First-principles data

At the a thermal average over PBEsol's bands (fitted to HSE06's, with spin-orbit coupling) level, ruarsite (RuAsS) (P21/c) shows a HSE06 hole conductivity mass m*$_{cond}$ of 0.864 m_0. According to Boltzmann equation in r2SCAN, monoclinic SrLaZnRuO$_{6}$ (P2$_{1}$) (temperature: 300) has a mean relative phonon linewidth at 300 K (BTE, r2SCAN) of 3.27 % and an off-diagonal share of the lattice thermal conductivity at 300 K from r2SCAN Boltzmann transport of 15.43 %. At the DFT (r2SCAN) level, NdB6 (Pm-3m) (remark: 4f levels left out) shows a theoretical band gap E$_{g}$ of 0.00 eV. According to hybrid DFT (HSE06), Bi2WO6 (C2/m) has a total magnetic moment per atom of 0.00 μB/atom. At the strained cells' stresses (r2SCAN) level, tetragonal Cs$_{2}$MgSnTe$_{4}$ (I$\bar{4}$2m) shows a longitudinal elastic constant supplied to AMSET of 29 GPa. According to DFT (r2SCAN), monoclinic SrZnB$_{2}$O$_{5}$ (C2) has a formation enthalpy of -2.61 eV atom⁻¹. According to r2SCAN with the coupling to phonons, tetragonal K$_{2}$CdIn$_{7}$ (P$\bar{4}$m2) has an electronic specific heat coefficient γ calculated with r2SCAN of 11.96 mJ/(mol K²). According to Boltzmann equation in r2SCAN+D4, with Se's mass set to 32.1, Ge4SeS3 (P-1) (temperature: 300, mass of: Se, mass: 32.1) has a relative coherence contribution to the lattice thermal conductivity at 300 K (BTE, r2SCAN, one element's mass changed) of 5.00 %, a 4-phonon to total scattering rate ratio τ$_{4ph}$⁻¹/τ$_{tot}$⁻¹ for heat-carrying modes with one element's mass rescaled (phonon BTE, r2SCAN, 300 K) of 11.0 %, a mean free path above which phonons carry half of the heat at 300 K (Boltzmann transport equation, r²SCAN, altered mass for one element) of 26.4 nm, a κ$_{ph}$,a (300 K, r2SCAN BTE, modified mass for one atomic species) of 5.45 W m-1 K-1, a κ$_{L}$ along b at 300 K (r2SCAN, phonon BTE, modified mass for one element) of 5.44 W m-1 K-1 and a κ$_{L}$ along c at 300 K (r2SCAN BTE, mass of one atomic species changed) of 2.08 W m-1 K-1. According to DFT (r2SCAN), orthorhombic Ti$_{3}$GeO (Cmcm) (spin-orbit: if heavy) has an ω$_{log}$ of 26.0 meV, a r2SCAN London penetration depth λ$_{L}$ in the clean limit, including any SOC correction of 81 nm, a clean-limit coherence length (r2SCAN, with any SOC correction) of 290 nm, a superconducting gap variation across the Fermi surface (r2SCAN, SOC-corrected where applicable) of 72 % and a product λ⟨ω²⟩ of EPC constant and mean square phonon frequency in r2SCAN, with any SOC correction of 477 meV². According to r2SCAN+rVV10, with PBEsol+U's ε∞, tetragonal Tl$_{2}$MnSnTe$_{4}$ (I$\bar{4}$2m) has a highest optical phonon frequency for q → 0 including the nonanalytic term of 203 1/cm and a highest principal index of refraction of 3.79. At the r2SCAN+rVV10 level, a (0001)-oriented surface of rhombohedral TlLaSe$_{2}$ (R$\bar{3}$m) shows an IP of 4.62 eV. According to Meep, on r2SCAN, orthorhombic BaSi (Cmcm) (gap: HSE06, wavelength: 260, period: 100, width: 30, height: 150) has a wire-grid ER (260 nm) of 23.7 dB and a TM transmittance of the wire grid at 260 nm of 48 %. At the r2SCAN, with independent particles level, rhombohedral LuHfN$_{2}$ (R$\bar{3}$m) shows a k$_{film}$(365 nm) of 0.58 and a thin-film refractive index (n) at λ = 365 nm of 2.12. According to DFT (r2SCAN), PbDy2Te4 (P2/m) has a max. principal κ$_{L}$ (300 K, BTE, r2SCAN) of 1.36 W m-1 K-1. According to r2SCAN+rVV10, orthorhombic PtGeSe (Pca2$_{1}$) has a density of 10.43 g/cc, a signed distance to the hull of all other phases (positive above) of -199 meV/atom and a cohesive energy of 4.90 eV atom⁻¹. Experimentally, PtGeSe (Pca21) has a density of 10.57 g/cm³ (X-ray density). At the AMSET without the carriers' screening of phonons (r2SCAN's bands fitted to HSE06's, with spin-orbit coupling) level, Cu2BeGeTe4 (I-4) shows an AMSET-predicted Seebeck coefficient α at 900 K for 10¹⁹ cm⁻³ electron doping of -319 uV/K, an electron POP scattering rate at 900 K (undoped crystal) of 22.0 per ps and a ratio of the maximum n-type power factor along the best axis to the worst-axis power factor at the same carrier concentration (AMSET, 900 K) of 1.2. At the r2SCAN+rVV10 level, tetragonal MgMnTe$_{2}$ (P$\bar{4}$m2) shows a max. atomic moment of 4.36 μ_B, a saturation magnetic polarisation J$_{s}$ of 0.00 T and an E(lowest non-FM order) − E(FM) of -59 meV per magnetic atom. At the r2SCAN+rVV10 level, ErBi2O4I (P4/mmm) shows a B$_{0}$ of 79 GPa. At the derived from AMSET without the carriers' screening of phonons (r2SCAN's bands fitted to HSE06's, with spin-orbit coupling), and from the phonons' Boltzmann equation (r2SCAN+rVV10) level, cubic ordered Mg$_{0.25}$Cd$_{0.75}$Se (P$\bar{4}$3m) shows a maximum p-type thermoelectric figure of merit at 600 K (κ$_{L}$ scaled from 300 K) of 0.214. At the hybrid DFT (HSE06) level, Sb2As3Se9 (P21/c) shows a theoretical minimum direct band gap of 1.83 eV. At the hybrid DFT (HSE06) level, α-CaZn$_{2}$(PO$_{4}$)$_{2}$ shows a theoretical minimum direct band gap of 5.87 eV, a density of 3.56 g/cc and a signed distance to the hull of all other phases (positive above) of -16 meV/atom. According to DFT (r2SCAN), cubic CsCrN$_{2}$ (Fd$\bar{3}$m) has a max. atomic moment of 0.99 μ_B, a saturation magnetic polarisation J$_{s}$ of 0.17 T, an abs(P(E$_{F}$)) of 83 % and an E(lowest non-FM order) − E(FM) of 30 meV per magnetic atom. According to r2SCAN+rVV10, monoclinic In$_{2}$Ga (C2/m) has an average volume per atom of 23.1 Å³/atom. At the DFT (r2SCAN) level, tetragonal Lu$_{2}$CoGa$_{8}$ (P4/mmm) (wavelength: 633, thickness: 10) shows a minimum plasma frequency over polarization directions of 3.49 eV, a second-highest principal plasma energy divided by the highest of 1, a reflectance (633 nm) of 63 %, a plasmonic quality factor −ε$_{1}$/ε$_{2}$ at 633 nm of 0.06, a CIE L* of 84 and an a* of 0.00. At the DFT (PBEsol) level, monoclinic Cu$_{2}$TiTe$_{3}$ (C2/m) shows a formation enthalpy of -0.41 eV atom⁻¹. According to DFT (r2SCAN), hexagonal ZrTi$_{2}$N (P6$_{3}$/mmc) has a √⟨v_F²⟩ of 2.49 10⁵ m/s, a plasma frequency for light polarized along a of 3.90 eV, a plasma frequency along the b axis of 3.90 eV and an ω$_{p}$,c of 2.17 eV. At the r2SCAN+rVV10 level, chalcopyrite BeSiAs2 (I-42d) shows a total magnetic moment per atom of 0.00 μB/atom. At the DFT (r2SCAN) level, a (211)-oriented surface of FeB-type ZrGe shows an E$_{vac}$ − E$_{F}$ of 3.78 eV. According to DFT (r2SCAN), monoclinic K$_{3}$Cd$_{2}$SbO$_{6}$ (C2/m) has a formation enthalpy of -1.62 eV atom⁻¹. At the hybrid DFT (HSE06) level, Ag2InBS4 (I-4) (temperature: 300) shows a largest principal value of the lattice thermal conductivity tensor at 300 K (HSE06, phonon BTE) of 0.84 W m-1 K-1, an isotopically pure mean κ$_{L}$ at 300 K (HSE06, BTE) of 0.80 W m-1 K-1, a relative contribution of four-phonon processes to the scattering of heat-carrying modes at 300 K, from the Boltzmann transport equation with HSE06 of 29.2 %, a cutoff MFP giving half of the total lattice thermal conductivity at 300 K by the BTE with the HSE06 hybrid functional of 10.7 nm, a lattice thermal conductivity along the a axis at 300 K from the Boltzmann transport equation with HSE06 of 0.84 W m-1 K-1 and a lattice thermal conductivity along the b axis at 300 K from the Boltzmann transport equation with HSE06 of 0.84 W m-1 K-1. At the DFT (r2SCAN) level, the (11-2) surface of Sr2LaNbO6 (P21/c) shows an IP of 5.52 eV. At the r2SCAN+rVV10 level, tetragonal Ti$_{4}$CrBi$_{2}$ (I4/mcm) shows an average volume per atom of 19.9 Å³/atom.